Computed values

Crystal; Symmetry; Functional; Remark; Formation energy [eV/atom]
InScMo2O8; P-3m1; TM; -; -2.16
Y2Pt3PdZn2; P3m1; AM05; -; -0.88
Ca2SnSe3; P-3m1; DFT-r2SCAN; -; -1.65
TaWSe3Te; P3m1; OFR2; doubtful: it includes the strain energy of another functional's geometry; -0.57
HfPt2Cu; I4/mmm; DFT-PBEsol; -; -0.87
Ga7P3As2Sb2; R3m; DFT-HSE06; -; -0.37
CaPtSi2; P6_3/mmc; r2SCAN+rVV10; -; -0.76
TiTe3; P21/m; rVV10; -; -0.44
ZrPtPd2; P4/mmm; DFT-HSE06; doubtful: it includes the strain energy of another functional's geometry; -1.08
InGaSe2; R3m; PET-OMAD-S (machine-learned potential); -; -0.37
In3Al2As2P3; Imm2; r2SCAN+D3(BJ); -; -0.47
CdZn4S4Se; Imm2; r2SCAN+rVV10; doubtful: it includes the strain energy of another functional's geometry; -0.94
Sc2NiZn; P4/mmm; AM05; -; -0.42
AgScSe2; I-42d; DFT-r2SCAN; -; -1.15
LaAuO3; P21/m; DFT-r2SCAN; -; -2.07
Cs2PdS2; Immm; MS1; -; -0.96
NbAl5; P6322; AM05; doubtful: it includes the strain energy of another functional's geometry; -0.21
Ga2Te5 (digallium pentatelluride); Cmc2_1; rVV10; -; -0.21
InB4PSbAs3; P1; PET-OMAD-S (machine-learned potential); -; 0.13
YCuS2; P-42_1m; DFT-PBEsol; -; -1.39
Mg2NH; R-3m; RPA@r2SCAN; -; -0.64
TiCoBi; F-43m; DFT-HSE06; -; -0.23
Ga5As4Sb; Imm2; PBEsol+D3(BJ); doubtful: it includes the strain energy of another functional's geometry; -0.21
CsK2Br3; P-3m1; DFT-PBEsol; -; -1.86
NaSrAs; F-43m; TM; -; -0.85
PdInNiSn2; P3m1; DFT-PBEsol; -; -0.26
In2Ga2P3Bi; Cmm2; DFT (LDA); doubtful: it includes the strain energy of another functional's geometry; -0.12
ScCuHfS4; Imma; DFT-PBEsol; -; -1.48
RbHg2InSe4; I222; vdW-DF3-opt2; -; -0.53
Cs2LaBiS4; P2/m; r2SCAN+D4; -; -1.60
Sc3Pd2Al3Si; P-62m; optB88-vdW; -; -0.77
In2GaBSb4; Pmm2; DFT-HSE06; doubtful: it includes the strain energy of another functional's geometry; 0.06